{"formula": "Ti4Pt3", "sg": "R-3", "case": "Hf substituting for Ti (site 2 of 3), 1 in 16", "xc": "MACE-MPA-0 (machine-learned potential)", "substitution energy [eV]": -0.02}
{"formula": "(001)-oriented MgBi₂O₆ surface", "sg": "P4₂/mnm, no. 136", "case": "film 14.7 angstroms in thickness", "xc": "PBEsol+D3(BJ)", "ionization potential [eV]": 6.58}
{"formula": "NbW₃C₄", "sg": "Fmm2, no. 42", "xc": "DFT-HSE06", "density of states within about 0.4 eV of the Fermi level [states/eV per atom]": 0.297}
{"formula": "Ti₃FeN", "sg": "Cmcm, no. 63", "xc": "optPBE-vdW", "density of states within about 0.2 eV of the Fermi level [states/eV per atom]": 0.764}
{"formula": "Ti5Co2", "sg": "C2/c", "case": "neutral Co-on-Ti antisite (13-fold site), 28-atom cell, Co-rich", "xc": "DFT-r2SCAN", "formation energy [eV]": 0.61}
{"formula": "CsCl-type CoSi", "sg": "Pm3̄m, no. 221", "xc": "DFT-PBEsol", "lattice constant a [Å]": 2.752}
{"formula": "SrCa₂YPd", "sg": "P4/mmm, no. 123", "case": "neutral Ca vacancy defect (site 2 of 2), 30-atom supercell, elemental reference states", "xc": "WC", "remark": "doubtful: it includes the strain energy of another functional's geometry", "formation energy [eV]": 1.54}
{"formula": "(110)-oriented Y₂CoZn surface", "sg": "Fm3̄m, no. 225", "case": "film 9.6 angstroms in thickness", "xc": "DFT-PBEsol", "density of states within about 0.2 eV of the Fermi level [states/eV per atom]": 0.981}
{"formula": "(110)-oriented tetragonal GeP surface", "case": "film 12.5 angstroms in thickness", "xc": "r2SCAN+D3(BJ)", "surface energy [J/m²]": 0.82}
{"formula": "K₄AuCuAsP", "sg": "Cm, no. 8", "xc": "vdW-DF-C09", "volume [Å³ per atom]": 26.5}
{"formula": "YRh₃P", "sg": "I4mm, no. 107", "case": "neutral Rh vacancy defect (12-fold site), 25-atom supercell, elemental reference states", "xc": "r2SCAN+rVV10+SOC", "remark": "doubtful: it includes the strain energy of another functional's geometry", "formation energy [eV]": 1.98}
{"formula": "CsGaH4", "sg": "Pnma", "case": "neutral Cs interstitial, 48-atom cell", "xc": "DFT (LDA)", "remark": "doubtful", "net spin moment of the cell [μB]": 0.100, "largest spin moment on one atom [μB]": 0.002}
{"formula": "Rb2NaZrOF5", "sg": "I4mm", "xc": "DFT-HSE06", "calculated widest gap near the Fermi level [eV]": 6.876, "calculated gap between filled and empty levels [eV]": 6.876}
{"formula": "Ca₃Zn", "sg": "Pnma, no. 62", "xc": "r2SCAN+rVV10", "volume [Å³ per atom]": 33.9}
{"formula": "(100)-oriented Rb₂MgCl₂I₂ surface", "sg": "I4/mmm, no. 139", "case": "film 5.1 angstroms in thickness", "xc": "SevenNet-l3i5+D3(BJ) (machine-learned potential)", "surface energy [J/m²]": 0.23}
{"formula": "SmOF", "sg": "Pnma, no. 62", "xc": "DFT-PBEsol", "largest spin moment on one atom [μB]": 4.939}
{"formula": "RaCrS₂", "case": "(001) slab, approximately 9 Å thick, indexed in the ordered unit cell, with Te on the outermost S sites", "xc": "DFT-r2SCAN", "density of states within about 0.2 eV of the Fermi level [states/eV per atom]": 0.156, "spin polarisation near the Fermi level [%]": 100, "largest spin moment on one atom [μB]": 3.545}
{"formula": "Ca₂MgSbBi", "sg": "Cmc2₁, no. 36", "xc": "DFT-HSE06", "formation energy [eV per atom]": -0.94}
{"formula": "MoWCo4Ni2", "sg": "Cmmm", "xc": "SevenNet-0 (machine-learned potential)", "transverse speed of sound in a polycrystal [km/s]": 2.452, "elastic Debye temperature [K]": 361.1}
{"formula": "(112̄0)-oriented Mn₂Rh₃Ge surface", "sg": "P3̄m1, no. 164", "case": "film 4.2 angstroms in thickness", "xc": "DFT-PBEsol", "mean distance to the nearest neighbour [Å]": 2.536, "distance between the film's outermost nuclei [Å]": 2.329, "shortest distance between two atoms [Å]": 2.523}
{"formula": "Ir2InO6", "sg": "P-31m", "case": "neutral He interstitial, 27-atom cell, from the pure elements", "xc": "DFT-PBEsol", "remark": "doubtful", "formation energy [eV]": 1.16}
{"formula": "(100)-oriented TaPtNiCu surface", "sg": "I4̄m2, no. 119", "case": "film 3.8 angstroms in thickness", "xc": "EAM (force field)", "surface energy [J/m²]": 2.24}
{"formula": "Fe₅Sn₇", "sg": "I4mm, no. 107", "case": "Sn-site Cd (site 1 of 3), 1/21 substitution", "xc": "DFT-PBEsol", "density of states within about 0.4 eV of the Fermi level [states/eV per atom]": 0.738, "spin polarisation near the Fermi level [%]": -38.59, "net spin moment of the cell [μB]": 21.77, "largest spin moment on one atom [μB]": 1.981}
{"formula": "CuBiSeTe", "case": "neutral Se antisite on the Cu site in a sheet, periodic cell with 32 atoms", "xc": "DFT-PBEsol", "remark": "doubtful: the moment doesn't fit the electron count, so bands are partly filled on this k-mesh", "net spin moment of the cell [μB]": 0.776, "largest spin moment on one atom [μB]": 0.091}